Task: estimate the rev-vdW-DF2 result for the band of the Hf-O stretch of O bonded to Hf and Sn (one mode per cell) at the reacting site after the step Sn-O-H* + HfCl4 → Sn-O-HfCl3* + HCl (earlier: SnCl4 binds at O-H and loses Cl as HCl, then H2O replaces the grafted group's Cl with OH, releasing HCl (three times)) on α-cristobalite SiO2(101) with 4.9 single silanols per nm² (1.6 nm² cell) (remark: not checked against measurements; the product may have lower forms; less sure, as it couples to atoms that were held).
Answer: per-cell infrared absorption intensity for light polarized normal to the surface 30 km/mol